crystal  theory  remark  result
TaB2(10-12) [P6/mmm] contact to Fe3Al2Si3(001) [P-1]  r²SCAN+rVV10 with HSE06 band edges  this method failed a lab check: a barrier's change between two metals on one substrate  electron barrier 0.77 eV; hole barrier 0.23 eV
Ni2B contact to In2AsP(001)  r²SCAN with HSE06 band edges  this method failed its lab check  electron barrier 0.11 eV; hole barrier 0.64 eV
VP4 contact to Ge(110)  r²SCAN with HSE06 band edges  this method failed its lab check  electron barrier 0.42 eV; hole barrier 0.23 eV
Pm-3m ScAl3(100) on I4/mmm Ba2ZnN2(001)  r²SCAN+rVV10 with HSE06 band edges  this method failed a lab check: a barrier's change between two metals on one substrate  electron barrier 0.12 eV; hole barrier 1.07 eV
ML WSSe (Se side down) in contact with Sb(0001)  r²SCAN+rVV10 with HSE06 band edges  this method failed a lab check: a barrier's change between two contacts, against spectra  electron barrier 0.791 eV; hole barrier 1.139 eV
La2O3(0001)–Sr(111) interface  r²SCAN+rVV10 with HSE06 band edges  -  electron barrier 0.86 eV
FeCo2Ga on diamond(110)  r²SCAN with HSE06 band edges  this method failed its lab check  electron barrier 4.17 eV; hole barrier 1.12 eV
Au2Bi contact to InAlP2(110)  r²SCAN with HSE06 band edges  this method failed its lab check  electron barrier 1.37 eV; hole barrier 0.86 eV
YGe(010) [Cmcm] contact to AlGaAs2(100) [P-4m2] [zincblende (110)]  r²SCAN+rVV10 with HSE06 band edges  this method failed a lab check: a barrier's change between two metals on one substrate  electron barrier 1.13 eV; hole barrier 0.62 eV
Pt2Sn3 on AlN(0001)  r²SCAN with HSE06 band edges  this method failed its lab check  electron barrier 2.69 eV; hole barrier 2.92 eV
Ni2Si contact to Si(001), with segregated Zn  r²SCAN with HSE06 band edges  this method failed its lab check  electron barrier 0.58 eV; hole barrier 0.54 eV
Na on BeTe(001)  r²SCAN with HSE06 band edges  this method failed a lab check: a barrier's change between two contacts on one III–V crystal; this method failed a lab check: a barrier's change between two nitrides or other such compounds on Si or Ge  electron barrier 1.14 eV; hole barrier 1.27 eV
ZrGe contact to SiGe(110)  r²SCAN with HSE06 band edges  -  electron barrier 0.58 eV; hole barrier 0.45 eV
RuB2(001) [Pmmn] contact to GdTaO4(11-1) [P2/c]  r²SCAN+rVV10 with HSE06 band edges  this method failed a lab check: a barrier's change between two metals on one substrate; 4f levels left out  electron barrier 1.44 eV; hole barrier 4.16 eV
a-GaNdO3 gate dielectric on 4H-SiC  r²SCAN with hybrid band edges  a learned potential made the glass; this method failed a lab check: barrier for electrons; 4f levels left out  electron barrier 0.055 eV
Ti5Ge3 contact to Si(111)  r²SCAN with HSE06 band edges  -  electron barrier 0.41 eV; hole barrier 0.71 eV
IrSi contact to InGaAs2(110)  r²SCAN with HSE06 band edges  this method failed a lab check: a barrier's change between two contacts on one III–V crystal; this method failed a lab check: a barrier's change between two nitrides or other such compounds on Si or Ge  electron barrier -0.23 eV; hole barrier 0.75 eV
Zn contact to 3C-SiC(001)  r²SCAN with HSE06 band edges  this method failed its lab check  electron barrier 0.18 eV; hole barrier 2.04 eV
TaS2 on ZnO(0001)  r²SCAN with HSE06 band edges  this method failed its lab check  electron barrier -0.42 eV; hole barrier 2.92 eV
ML h-BN in contact with Sc(0001)  r²SCAN+rVV10 with HSE06 band edges  -  electron barrier 1.583 eV; hole barrier 4.037 eV
TaN(11-20) [P-6m2] contact to MgSiN2(010) [Pna2_1]  r²SCAN+rVV10 with HSE06 band edges  this method failed a lab check: a barrier's change between two metals on one substrate  electron barrier 3.48 eV; hole barrier 2.11 eV
tetragonal zirconia-type HfO2(001)–Mo(110) interface  r²SCAN+rVV10 with HSE06 band edges  -  electron barrier 2.04 eV
monolayer ZrNCl on TaC(100)  r²SCAN+rVV10 with HSE06 band edges  this method failed a lab check: a barrier's change between two contacts, against spectra  electron barrier 0.032 eV; hole barrier 2.849 eV
ML InSe in contact with Pd(111)  r²SCAN+rVV10 with HSE06 band edges  this method failed a lab check: a barrier's change between two contacts, against spectra  electron barrier 0.66 eV; hole barrier 1.752 eV